Crystal  System  Method  Remark  Energy required to remove the H atom to a free neutral atom at fixed defect charge +3 [eV]  Energy required to remove the H atom to a free neutral atom at fixed defect charge +2 [eV]  Energy required to remove the H atom to a free neutral atom at fixed defect charge +1 [eV]  Binding energy (positive if bound) relative to a free H atom (Fermi level at the VBM of β-Ga2O3) [eV]  Binding energy (positive if bound) relative to a free H atom (Fermi level at mid-gap of β-Ga2O3) [eV]  Binding energy (positive if bound) relative to a free H atom (Fermi level at the CBM of β-Ga2O3) [eV]
W on Ga's site with added H near the interface of amorphous Al2O3 on β-Ga2O3(-201)  β-Ga2O3, d = 2.3 Å from interface 1  HSE  one site in one model; the passivant doesn't stay bonded at the defect; its depth differs with its charge; not checked against measurements  2.94  2.39  1.30  5.28  3.18  1.31